Relaxed structures from a DFT study of B on Ga's site at the Ga core of the 90° Shockley partial in GaAs (F-43m)

They can include metastable forms and reference structures, such as a clean host or a free molecule. Learned potentials proposed many of the starting structures, and made any amorphous part.

The defect in the dipole's cell (As288BGa287, charge -2), relaxed in r2SCAN:
576
Lattice="19.6274 -19.6999 0.0151 21.968 19.6999 -0.0305 0 0 16.0337" pbc="T T T"
As 15.676 -13.531 0.008
As 22.624 -13.536 0.009
Ga 17.997 -12.711 0.012
As 10.976 -10.261 0.019
As 17.966 -10.252 0.013
As 24.88 -10.232 0.005
Ga 20.286 -9.435 0.011
As 20.317 -6.98 0.018
As 27.204 -6.986 0.007
Ga 22.634 -6.154 0.013
Ga 29.507 -6.186 0.019
Ga 8.614 -6.091 0.018
Ga 15.7 -6.141 0.007
As 15.824 -3.685 0.006
As 22.742 -3.702 0.021
As 29.546 -3.743 0.011
As 8.527 -3.623 0.013
Ga 3.823 -2.861 0.009
Ga 18.185 -2.874 0.013
Ga 25.056 -2.864 0.007
As 18.515 -0.429 0.017
As 25.314 -0.422 0.031
Ga 1.147 0.418 0.013
Ga 7.936 0.415 0.024
Ga 20.838 0.415 0.003
As 28.126 2.815 0.009
As 35.443 2.822 -0.008
As 21.137 2.865 0.009
As 14.349 2.982 -0.009
Ga 16.632 3.742 0.001
Ga 23.475 3.697 0.008
Ga 37.748 3.709 -0.018
As 30.59 6.072 0.015
As 16.706 6.175 0.005
As 23.585 6.158 0.005
Ga 32.923 6.941 -0.009
Ga 19.002 6.985 0
Ga 25.917 6.978 0.008
As 19.024 9.432 -0.002
As 25.953 9.443 -0.001
Ga 14.428 10.199 0.016
Ga 21.322 10.262 -0.008
Ga 28.281 10.269 0.005
As 14.407 12.636 0.046
As 21.287 12.717 -0.017
As 28.262 12.74 -0.01
Ga 16.689 13.464 -0.02
Ga 23.589 13.545 -0.017
As 23.487 16.001 -0.028
Ga 18.859 16.796 -0.026
As 3.498 -0.405 0.059
Ga 30.54 3.563 0.054
Ga 31.852 -3.013 0.157
Ga 13.911 0.598 0.279
As 32.369 -0.621 0.591
Ga 11.63 0.607 1.2
As 34.678 -0.604 1.713
As 12.219 -3.529 1.821
Ga 12.171 -6.021 1.933
As 28.688 -0.453 1.943
As 10.96 2.916 1.866
Ga 8.713 6.988 1.925
As 16.986 -16.816 2.004
Ga 19.288 -15.985 2.012
As 19.17 -13.532 2.013
As 26.046 -13.503 1.989
Ga 14.461 -12.748 2.014
Ga 21.475 -12.712 2.012
As 14.46 -10.262 2.011
As 21.439 -10.258 2.013
As 28.312 -10.276 1.98
Ga 30.619 -9.51 1.998
Ga 9.815 -9.388 2.025
Ga 16.795 -9.434 2.019
Ga 23.741 -9.428 2.013
As 30.608 -7.085 2.003
As 16.832 -6.966 2.029
As 23.768 -6.979 2.015
As 9.831 -6.891 2.016
Ga 19.17 -6.156 2.025
Ga 26.076 -6.164 2.008
As 5.04 -3.663 2.021
As 19.288 -3.697 2.037
As 26.159 -3.713 2.009
Ga 35.101 -3.013 1.977
Ga 21.624 -2.865 2.026
Ga 28.466 -2.911 2.011
Ga 14.667 -2.813 1.988
As 21.882 -0.413 2.046
Ga 24.214 0.428 2.016
Ga 39.313 0.432 1.968
As 4.237 2.869 1.998
As 17.706 2.861 2.009
As 24.612 2.871 2.019
Ga 34.138 3.558 1.991
Ga 20.013 3.691 2.015
Ga 26.996 3.674 2.013
Ga 6.484 3.76 1.966
Ga 13.201 3.809 1.965
As 20.126 6.148 2.006
As 27.077 6.146 2.015
As 34.092 6.066 1.988
As 13.265 6.229 1.997
Ga 29.433 6.933 2.025
Ga 15.571 6.975 2.009
Ga 22.437 6.982 2.007
As 15.583 9.41 2.015
As 22.475 9.443 2
As 29.463 9.428 2.007
Ga 17.872 10.236 2.003
Ga 24.79 10.274 2.001
As 17.839 12.683 1.994
As 24.769 12.736 1.991
Ga 20.123 13.521 1.989
Ga 27.088 13.575 1.996
As 20.021 15.973 1.974
Ga 22.299 16.816 1.975
As 21.999 19.275 1.978
Ga 32.894 -6.298 2.089
Ga 7.361 -2.784 2.063
As 15.2 -0.408 2.087
Ga 4.692 0.425 2.054
Ga 17.488 0.404 2.051
As 31.687 2.749 2.102
As 32.855 -3.87 2.18
As 7.091 -0.328 2.189
Ga 30.967 0.366 2.336
As 11.709 -0.35 3.58
Ga 35.719 0.402 3.83
Ga 11.185 -2.739 3.903
As 38.114 -0.427 3.903
Ga 27.637 0.383 3.946
Ga 9.854 3.796 3.903
As 9.847 6.227 3.933
As 20.442 -16.825 4.016
Ga 22.731 -15.995 4.021
As 15.673 -13.541 4.015
As 22.621 -13.545 4.015
Ga 17.996 -12.719 4.016
Ga 24.911 -12.718 4.011
As 10.977 -10.26 4.024
As 17.969 -10.258 4.019
As 24.868 -10.274 4.012
Ga 27.167 -9.482 3.992
Ga 13.296 -9.377 4.003
Ga 20.289 -9.44 4.019
As 20.325 -6.983 4.023
As 27.161 -7.05 4.007
As 13.312 -6.883 3.98
Ga 29.47 -6.33 4.007
Ga 22.641 -6.153 4.02
Ga 15.672 -6.106 4.031
Ga 8.673 -6 4.027
As 29.452 -3.92 3.996
As 36.243 -3.762 3.999
As 22.754 -3.7 4.024
As 15.761 -3.641 4.045
As 8.702 -3.494 4.032
Ga 3.8 -2.876 4.016
Ga 18.143 -2.853 4.039
Ga 25.072 -2.875 4.015
As 3.477 -0.419 4.008
As 25.319 -0.421 4.016
Ga 1.155 0.421 3.992
As 28.135 2.821 4.038
As 35.416 2.849 3.975
As 14.272 2.865 3.958
As 21.135 2.868 4.026
As 7.571 2.996 3.99
Ga 16.571 3.673 4.007
Ga 23.473 3.704 4.02
Ga 37.749 3.696 3.971
As 16.68 6.126 4.009
As 23.589 6.167 4.014
Ga 32.933 6.94 4.001
Ga 12.139 7.013 4.001
Ga 18.98 6.955 4.009
Ga 25.922 6.992 4.012
As 12.132 9.439 4.007
As 19.015 9.408 4.003
As 25.968 9.463 4.005
Ga 14.443 10.191 4.025
Ga 21.313 10.247 4.004
Ga 28.301 10.301 4.003
As 14.429 12.617 4.05
As 21.281 12.703 3.994
As 28.308 12.786 3.996
Ga 16.692 13.488 4
Ga 23.581 13.533 3.993
As 23.472 15.988 3.982
Ga 18.861 16.819 3.965
As 18.468 -0.408 4.119
Ga 14.008 0.392 4.052
Ga 20.809 0.419 4.077
Ga 30.562 3.594 4.105
As 30.59 6.09 4.057
Ga 31.67 -3.05 4.184
Ga 8.075 0.611 4.309
As 31.143 -0.644 4.666
Ga 10.314 0.607 5.333
As 28.882 -0.617 5.795
As 34.812 -0.472 5.881
Ga 39.269 0.418 5.928
As 10.939 2.931 5.89
As 16.962 -16.825 6.011
Ga 19.273 -15.999 6.02
As 19.163 -13.541 6.023
As 26.046 -13.503 6.028
Ga 14.5 -12.695 6.018
Ga 21.472 -12.724 6.024
As 21.435 -10.267 6.024
As 28.312 -10.257 6.001
As 14.476 -10.219 6.01
Ga 30.615 -9.479 6.028
Ga 9.814 -9.39 6.028
Ga 16.811 -9.419 6.021
Ga 23.739 -9.442 6.019
As 30.607 -7.052 6.035
As 16.848 -6.959 6.021
As 23.762 -6.993 6.024
As 9.825 -6.897 6.031
Ga 26.072 -6.2 6.019
Ga 19.185 -6.149 6.027
Ga 12.167 -6.04 6.01
As 26.137 -3.753 6.024
As 5.008 -3.7 6.015
As 19.308 -3.694 6.029
As 12.215 -3.554 6.005
Ga 28.443 -3.021 5.993
Ga 21.65 -2.864 6.033
Ga 35.083 -2.937 5.984
Ga 7.313 -2.815 6.018
Ga 24.293 0.43 6.043
As 4.235 2.875 6.013
As 17.675 2.858 6.026
As 24.613 2.879 6.029
Ga 13.228 3.715 5.974
Ga 19.998 3.682 6.025
Ga 26.978 3.689 6.018
Ga 34.229 3.677 6.019
Ga 6.497 3.757 6.021
As 20.117 6.143 6.018
As 34.152 6.149 6.003
As 13.256 6.163 5.994
As 27.074 6.157 6.02
Ga 15.558 6.949 6.013
Ga 8.709 7.008 5.956
Ga 22.431 6.973 6.017
Ga 29.419 6.971 6.035
As 15.583 9.386 6.021
As 22.47 9.433 6.01
As 29.455 9.451 6.016
Ga 17.872 10.221 6.005
Ga 24.785 10.258 6.009
As 17.846 12.668 5.993
As 24.755 12.717 5.999
Ga 20.124 13.53 5.993
Ga 27.071 13.546 5.995
As 20.022 15.988 5.974
Ga 22.303 16.829 5.983
As 22.008 19.29 5.969
Ga 32.907 -6.294 6.061
As 32.875 -3.866 6.11
Ga 14.62 -2.774 6.07
As 6.758 -0.407 6.11
As 21.961 -0.416 6.054
Ga 4.483 0.412 6.059
Ga 17.263 0.417 6.108
As 31.905 2.81 6.108
As 14.856 -0.322 6.233
Ga 32.55 0.408 6.339
As 10.216 -0.363 7.661
Ga 10.814 -2.75 7.918
Ga 35.917 0.366 7.889
Ga 9.858 3.784 7.9
As 20.437 -16.826 8.028
Ga 22.729 -15.999 8.031
As 15.677 -13.531 8.023
As 22.629 -13.54 8.029
Ga 17.998 -12.71 8.028
Ga 24.913 -12.684 8.027
As 10.98 -10.246 8.036
As 17.97 -10.248 8.028
As 24.884 -10.24 8.026
Ga 13.307 -9.392 8.023
Ga 20.292 -9.431 8.028
Ga 27.188 -9.435 8.011
As 20.329 -6.973 8.032
As 27.208 -6.99 8.027
As 13.34 -6.91 8.009
Ga 29.515 -6.198 8.041
Ga 8.597 -6.104 8.037
Ga 15.697 -6.129 8.029
Ga 22.65 -6.147 8.032
As 36.243 -3.791 7.97
As 15.816 -3.673 8.028
As 22.776 -3.689 8.036
As 29.563 -3.747 8.037
As 8.509 -3.647 8.043
Ga 3.823 -2.858 8.033
Ga 18.18 -2.865 8.039
Ga 25.106 -2.864 8.038
As 25.511 -0.421 7.976
As 38.233 -0.436 7.959
Ga 1.141 0.417 8.047
Ga 20.834 0.414 8.043
Ga 27.918 0.401 7.981
As 35.442 2.816 8.005
As 7.628 2.867 7.994
As 21.134 2.865 8.032
As 28.189 2.852 7.997
As 14.335 2.985 8.019
Ga 16.621 3.739 8.03
Ga 23.474 3.697 8.035
Ga 37.747 3.704 7.997
As 30.601 6.11 8.028
As 9.838 6.214 7.957
As 16.703 6.176 8.026
As 23.581 6.156 8.026
Ga 12.136 6.988 7.994
Ga 18.998 6.987 8.021
Ga 25.916 6.969 8.029
Ga 32.939 6.959 8.009
As 12.132 9.417 8.008
As 19.023 9.435 8.016
As 25.949 9.435 8.018
Ga 14.44 10.187 8.022
Ga 21.321 10.265 8.012
Ga 28.275 10.262 8.025
As 14.421 12.614 8.041
As 21.286 12.72 8.002
As 28.251 12.729 8.009
Ga 16.693 13.467 7.99
Ga 23.589 13.548 8.003
As 23.486 16.004 7.991
Ga 18.861 16.8 7.979
As 3.495 -0.405 8.119
As 18.492 -0.419 8.052
Ga 7.917 0.38 8.1
Ga 30.594 3.622 8.068
Ga 31.88 -3.027 8.165
Ga 13.819 0.612 8.36
As 32.439 -0.637 8.567
Ga 11.575 0.64 9.441
As 34.707 -0.62 9.766
As 12.212 -3.495 9.911
As 10.949 2.982 9.9
As 16.979 -16.818 10.023
Ga 19.282 -15.985 10.03
As 19.171 -13.531 10.029
As 26.054 -13.52 10.017
Ga 14.469 -12.739 10.029
Ga 21.476 -12.71 10.028
As 14.467 -10.254 10.025
As 21.445 -10.254 10.029
As 28.309 -10.261 10.014
Ga 30.613 -9.494 10.027
Ga 9.819 -9.384 10.045
Ga 16.803 -9.428 10.034
Ga 23.749 -9.421 10.03
As 30.603 -7.069 10.041
As 16.843 -6.96 10.041
As 23.783 -6.97 10.033
As 9.83 -6.888 10.036
Ga 19.183 -6.149 10.038
Ga 26.092 -6.15 10.032
Ga 12.165 -5.999 9.985
As 5.044 -3.655 10.042
As 19.313 -3.69 10.046
As 26.205 -3.697 10.042
Ga 35.126 -3.029 9.991
Ga 21.657 -2.857 10.041
Ga 14.668 -2.807 10.016
As 21.986 -0.41 10.032
As 28.85 -0.443 10.045
Ga 24.368 0.412 10.014
Ga 39.285 0.426 9.983
As 4.248 2.866 10.02
As 17.702 2.861 10.034
As 24.646 2.866 10.025
Ga 34.152 3.574 10.009
Ga 6.506 3.733 9.982
Ga 20.011 3.692 10.036
Ga 27.029 3.652 10.045
Ga 13.203 3.834 9.989
As 20.123 6.15 10.026
As 27.093 6.13 10.025
As 34.105 6.08 10.005
As 13.268 6.248 10.021
Ga 8.707 7.006 9.969
Ga 15.575 6.986 10.028
Ga 22.435 6.983 10.028
As 15.583 9.418 10.036
As 22.474 9.444 10.019
As 29.466 9.432 10.026
Ga 17.871 10.242 10.02
Ga 24.79 10.274 10.019
As 17.835 12.688 10.011
As 24.769 12.738 10.01
Ga 20.119 13.525 10.005
Ga 27.089 13.58 10.016
As 20.013 15.977 9.989
Ga 22.291 16.817 9.991
As 21.975 19.274 9.997
Ga 32.909 -6.342 10.079
As 32.905 -3.939 10.146
Ga 28.527 -2.895 10.065
Ga 7.359 -2.75 10.087
As 15.143 -0.4 10.142
Ga 4.733 0.424 10.112
Ga 17.448 0.405 10.088
As 31.72 2.799 10.104
Ga 29.442 6.938 10.051
As 7.154 -0.293 10.314
Ga 31.175 0.398 10.334
As 38.111 -0.43 11.936
As 11.551 -0.211 11.897
Ga 35.716 0.394 11.874
Ga 9.85 3.805 11.934
As 20.443 -16.821 12.031
Ga 22.734 -15.988 12.033
As 15.673 -13.544 12.029
As 22.622 -13.537 12.032
Ga 17.995 -12.718 12.032
Ga 24.913 -12.709 12.025
As 10.981 -10.26 12.042
As 17.973 -10.258 12.033
As 24.875 -10.262 12.03
Ga 27.171 -9.452 12.021
Ga 13.301 -9.383 12.02
Ga 20.293 -9.436 12.034
As 20.335 -6.979 12.036
As 27.177 -7.017 12.037
As 13.324 -6.891 12.001
Ga 29.475 -6.243 12.041
Ga 15.683 -6.111 12.045
Ga 22.652 -6.144 12.037
Ga 8.674 -6.005 12.047
As 36.243 -3.769 12.027
As 22.781 -3.692 12.039
Ga 3.793 -2.874 12.031
Ga 18.161 -2.856 12.045
Ga 11.132 -2.667 11.974
As 3.463 -0.419 12.025
As 25.427 -0.417 12.045
Ga 1.141 0.424 12.007
As 35.408 2.845 12
As 14.272 2.868 11.973
As 21.151 2.867 12.031
As 7.591 2.971 12.02
Ga 16.571 3.679 12.028
Ga 23.492 3.693 12.032
Ga 37.739 3.691 11.991
As 16.675 6.131 12.031
As 9.853 6.231 11.972
As 23.597 6.159 12.024
Ga 32.937 6.941 12.019
Ga 12.14 7.018 12.03
Ga 18.977 6.958 12.029
Ga 25.931 6.982 12.024
As 12.131 9.443 12.031
As 19.01 9.41 12.021
As 25.971 9.456 12.018
Ga 21.309 10.249 12.022
Ga 28.303 10.298 12.023
As 21.275 12.705 12.011
As 28.309 12.785 12.014
Ga 16.687 13.484 12.021
Ga 23.577 13.534 12.01
As 23.465 15.989 11.998
Ga 18.857 16.818 11.987
As 29.521 -3.829 12.068
As 15.78 -3.648 12.054
As 8.688 -3.502 12.055
Ga 31.803 -3.028 12.124
Ga 25.106 -2.859 12.051
As 18.508 -0.413 12.107
Ga 27.799 0.342 12.138
Ga 13.951 0.41 12.119
Ga 20.857 0.414 12.052
As 28.161 2.814 12.069
Ga 30.571 3.588 12.127
As 30.6 6.087 12.076
Ga 14.441 10.195 12.051
As 14.423 12.619 12.075
As 31.511 -0.681 12.419
Ga 8.338 0.662 12.505
B 10.348 0.683 13.402
As 10.875 2.716 13.849
As 16.959 -16.826 14.029
Ga 19.269 -15.997 14.034
As 19.162 -13.539 14.039
As 26.045 -13.493 14.042
Ga 14.497 -12.708 14.032
Ga 21.47 -12.717 14.038
As 21.437 -10.26 14.041
As 28.313 -10.251 14.023
As 14.479 -10.235 14.022
Ga 30.613 -9.464 14.045
Ga 9.817 -9.394 14.047
Ga 16.812 -9.427 14.036
Ga 23.74 -9.427 14.033
As 16.853 -6.968 14.035
As 23.771 -6.977 14.043
As 9.831 -6.9 14.047
Ga 19.187 -6.155 14.039
Ga 26.078 -6.156 14.041
Ga 12.176 -6.052 14.024
As 5.005 -3.697 14.028
As 19.312 -3.701 14.038
As 12.239 -3.565 13.996
Ga 21.65 -2.868 14.039
Ga 35.092 -2.935 14.02
Ga 7.309 -2.812 14.032
Ga 28.467 -2.823 14.037
As 34.863 -0.475 13.954
As 21.961 -0.421 14.045
Ga 4.509 0.43 14.042
Ga 24.287 0.42 14.033
Ga 39.27 0.415 13.95
As 4.239 2.888 14.023
As 17.691 2.858 14.034
As 24.622 2.872 14.041
Ga 13.171 3.627 13.987
Ga 20.012 3.68 14.032
Ga 26.992 3.69 14.047
Ga 34.208 3.664 14.041
Ga 6.501 3.769 14.027
As 13.226 6.1 14.01
As 20.123 6.142 14.03
As 34.146 6.137 14.022
As 27.076 6.158 14.037
Ga 15.53 6.923 14.035
Ga 8.71 7.013 13.983
Ga 22.438 6.971 14.028
As 15.565 9.372 14.049
As 22.472 9.431 14.023
As 29.459 9.446 14.034
Ga 17.859 10.209 14.025
Ga 24.788 10.257 14.022
As 17.837 12.658 14.015
As 24.757 12.718 14.012
Ga 20.115 13.525 14.012
Ga 27.073 13.549 14.012
As 20.014 15.984 13.997
Ga 22.296 16.826 14.002
As 22.003 19.287 13.985
As 30.606 -7.038 14.052
Ga 32.904 -6.272 14.091
As 32.878 -3.849 14.137
As 26.183 -3.714 14.057
Ga 14.646 -2.783 14.077
As 29.003 -0.463 14.086
As 6.793 -0.4 14.09
Ga 17.317 0.414 14.099
As 31.89 2.778 14.131
Ga 29.423 6.962 14.056
As 14.926 -0.335 14.224
Ga 32.57 0.377 14.285
As 10.216 -0.27 15.382
Ga 10.821 -2.693 15.839
Ga 27.661 0.355 15.909
Ga 35.96 0.388 15.917
Ga 9.867 3.703 15.888
As 20.436 -16.825 16.04
Ga 22.725 -15.994 16.042
Ga 24.905 -12.673 16.035
Ga 13.307 -9.417 16.032
Ga 27.184 -9.428 16.026
As 13.35 -6.94 16.01
As 36.239 -3.796 16.006
As 38.256 -0.438 15.995
As 7.603 2.883 16.015
As 9.846 6.155 15.952
Ga 12.131 6.968 16.003
As 12.131 9.401 16.014
